Q: What does PBE0-D3(BJ)/SMD//B3LYP-D4 give for the aqueous cleavage of the Si-O bond of SiF3-OTi(OH)3 (a cluster model of a silicate of Ti) by H3PO4 (3 further explicit waters, etchant at 1 mol/L, associative path) (remark: this method missed its lab check; the vibrations don't confirm a saddle; includes the metal's uptake of water; the metal may hold too few waters; forms with a further bridge, which can be much lower, were left out)?
A: The Gibbs energy of the third transition state relative to the separated reactants (Si-O breaks, 25 °C) is 48.1 kJ/mol.

Task: estimate the ωB97M-V/C-PCM//B3LYP-D4 result for the aqueous cleavage of the Si-N bond of Si(NH2)2(OH)-NHSiH3 (a cluster model of silicon nitride) by NH2OH (by its O) (3 further explicit waters, etchant at 1 mol/L, associative path) (remark: this method missed its lab check; in ωB97M-V/SMD it lies below a neighboring minimum, so is no barrier from that side).
Answer: Gibbs energy of the third transition state relative to the separated reactants (H transfer, 25 °C) 55.9 kJ/mol

Q: What does r2SCAN-D4/SMD//B3LYP-D4 give for the aqueous cleavage of the V-O bond of VO(OH)2-OVO(OH)2 (a cluster model of V2O5) by HF2⁻ (3 further explicit waters, etchant at 1 mol/L, a path on which the metal first binds the new group) (remark: this method missed its lab check; in ωB97M-V/SMD it lies below a neighboring minimum, so is no barrier from that side; includes the metal's uptake of water; the metal may hold too few waters; forms with a further bridge, which can be much lower, were left out)?
A: The Gibbs energy of the third transition state relative to the separated reactants (H transfer, 25 °C) is -15.8 kJ/mol.

Q: What does ωB97M-V/C-PCM//B3LYP-D4 give for Al-N bond breaking by HF2⁻(aq) in AlN modeled as an Al(OH)F(H2O)-NHAl(OH)2(H2O) cluster (with 3 extra explicit water molecules and 1 M etchant, route where the new group first attaches to the metal) (remark: this method missed its lab check; no saddle was found, so a constrained structure stands in for it; includes the metal's uptake of water; the metal may hold too few waters; forms with a further bridge, which can be much lower, were left out)?
A: The Gibbs energy of the third transition state relative to the separated reactants (Al-N breaks, 25 °C) is -41.5 kJ/mol.

Task: estimate the LC-ωPBE-D3(BJ)/SMD//B3LYP-D4 result for the aqueous cleavage of the Si-N bond of SiF3-NHSiH3 (a cluster model of silicon nitride) by water (1 further explicit water, in pure water, associative path) (remark: this method missed its lab check; no saddle was found, so a constrained structure stands in for it).
Answer: Gibbs energy of the third transition state relative to the separated reactants (Si-N breaks, 25 °C) -2.6 kJ/mol

Task: estimate the LC-ωPBE-D3(BJ)/SMD//B3LYP-D4 result for the Si-N cleavage reaction in silicon nitride wet etching by aqueous HF2⁻ (model cluster Si(NHSiH3)F2-NHSiH3) (3 added explicit waters, c(etchant) = 1 mol/L, along the associative path) (remark: this method missed its lab check).
Answer: Gibbs energy of the third transition state relative to the separated reactants (Si-O forms, 25 °C) 29.8 kJ/mol, Gibbs energy of the fourth intermediate relative to the separated reactants (adduct, 25 °C) 6.8 kJ/mol and Gibbs energy of the fourth transition state relative to the separated reactants (Si-N breaks and H transfer, 25 °C) 14.5 kJ/mol

Q: What does ωB97M-V/C-PCM//B3LYP-D4 give for Si–N bond cleavage in SiF3-N(CH3)SiH3 (a cluster model of SiCN) by HF together with H3O⁺ in aqueous solution (explicit solvation by 3 extra waters, 1 molar etchant in preassociated form, associative channel) (remark: this method missed its lab check; no saddle was found, so a constrained structure stands in for it)?
A: The Gibbs energy of the third transition state relative to the separated reactants (Si-N breaks, 25 °C) is 12.2 kJ/mol.

Task: estimate the LC-ωPBE-D3(BJ)/SMD//B3LYP-D4 result for the aqueous cleavage of the Si-Ge bond of Si(GeH3)2(OH)-GeH3 (a cluster model of SiGe) by HF with H3O⁺ (3 further explicit waters, etchant at 1 mol/L, its parts already together, associative path) (remark: this method missed its lab check; in ωB97M-V/SMD it lies below a neighboring minimum, so is no barrier from that side).
Answer: Gibbs energy of the third transition state relative to the separated reactants (2 H transfers, 25 °C) 98.9 kJ/mol

Task: estimate the LC-ωPBE-D3(BJ)/SMD//B3LYP-D4 result for the aqueous cleavage of the Si-N bond of Si(NH2)F2-NHSiH3 (a cluster model of silicon nitride) by HF with HCl (3 further explicit waters, etchant at 1 mol/L, its parts already together, associative path) (remark: this method missed its lab check; in ωB97M-V/SMD it lies below a neighboring minimum, so is no barrier from that side).
Answer: Gibbs energy of the third transition state relative to the separated reactants (Si-O forms, 25 °C) -45.7 kJ/mol

Q: What does PBE0-D3(BJ)/SMD//B3LYP-D4 give for the Si-H bond of Si(OSiH3)(SiH3)2-H, a cluster model of silicon's native oxide, cleaved in water by OH⁻ with N(CH3)4⁺ (explicit solvation by 3 extra waters, 1 molar etchant in preassociated form, associative channel) (remark: this method missed its lab check; in ωB97M-V/SMD it lies below a neighboring minimum, so is no barrier from that side)?
A: The Gibbs energy of the third transition state relative to the separated reactants (H transfer, 25 °C) is 13.9 kJ/mol.

Task: estimate the ωB97M-V/SMD//B3LYP-D4 result for Si–O bond cleavage in Si(OSiH3)2(OH)-OSiH3 (a cluster model of SiO2) by H3PO4 together with H3O⁺ in aqueous solution (explicit solvation by 3 extra waters, 1 molar etchant in preassociated form, associative channel) (remark: this method missed its lab check; in ωB97M-V/SMD it lies below a neighboring minimum, so is no barrier from that side).
Answer: Gibbs energy of the third transition state relative to the separated reactants (Si-O breaks, 25 °C) 68.9 kJ/mol

Q: What does LC-ωPBE-D3(BJ)/SMD//B3LYP-D4 give for the Si-H cleavage reaction between the OH⁻ anion and the native oxide layer on Si in aqueous media (cluster model: Si(OSiH3)3-H) (3 added explicit waters, c(etchant) = 1 mol/L, along the associative path) (remark: this method missed its lab check; in ωB97M-V/SMD it lies below a neighboring minimum, so is no barrier from that side)?
A: The Gibbs energy of the third transition state relative to the separated reactants (H transfer, 25 °C) is 21.5 kJ/mol.